crystal & space group & system & theory & remark & result & lab value \\
\hline
chalcopyrite zinc germanium arsenide & - & +1.2% equibiaxial strain in (110) & evGW0@r2SCAN & - & theoretical VBM–CBM gap 1.05 eV & unstrained ZnGeAs2 (I-42d): band gap = 1.15 eV \\
PbSrNa$_2$I$_6$ & R3 & - & DFT (r2SCAN) & - & volume per atom 42.1 Å3/atom & - \\
Zn$_3$SSe$_2$ & I-4m2 & +1.6% equibiaxial strain in (001) & DFT (PBEsol) & - & strain-induced change in total energy 2.242 meV per atom; mean in-plane stress σ$_∥$ (positive = tensile) 1.268 GPa & - \\
Pd$_4$Zr$_3$As$_4$ & I-42m & - & DFT (PBEsol) & - & compression modulus 120 GPa & - \\
TiSnS$_2$Se$_2$ & P3m1 & - & revTPSS & doubtful: it includes the strain energy of another functional's geometry & ΔH$_f$ -0.82 eV/atom & - \\
TaMg$_2$N$_3$ & C2/m & - & optB86b-vdW & - & electron effective mass m* 0.40 m₀ & - \\
magnesium sulfate & Cmcm & at 7.5 GPa & DFT (r2SCAN) & - & Debye temperature from elastic constants 711.6 K & - \\
Rh6CuNiAl4 & I4/mmm & - & MACE-MPA-0 (machine-learned potential) & - & compression modulus 194 GPa & - \\
ordered Ba$_{1.5}$Sr$_{0.5}$GeSe$_4$ & Pm & - & PET-OMat-S (machine-learned potential) & - & ΔH$_f$ -1.34 eV/atom & - \\
MgLiH$_3$ & R3c & [11-20], [1-100] shear strain component = +1.5% & DFT (PBEsol) & - & min. optical phonon freq. at Γ (imag. as negative) 199.0 cm^-1; average high-frequency dielectric constant 4.184; orientationally averaged refractive index in the long-wavelength limit 2.046 & - \\
RhIr$_3$YCa & R3m & - & DFT (PBEsol) & - & volume per atom 17.4 Å3/atom & - \\
Mg$_2$BaCs$_2$S$_4$ & C2/m & - & DFT (r2SCAN) & - & ΔH$_f$ -1.76 eV/atom & - \\
Mg2MoWSe8 & C2 & - & HSEsol & - & theoretical VBM–CBM gap 0.37 eV & - \\
LuRu3B & Pm-3m & - & SevenNet-l3i5 (machine-learned potential) & - & compression modulus 192 GPa & - \\
HgCs$_2$ClBr$_3$ & Immm & - & PET-OMAD-S (machine-learned potential) & - & volume per atom 37.2 Å3/atom & - \\
ordered Zr$_{0.5}$Ti$_{0.5}$PtSi & P-4m2 & -0.8% equibiaxial strain in (100) & hybrid DFT (HSE06) & - & theoretical VBM–CBM gap 1.71 eV & - \\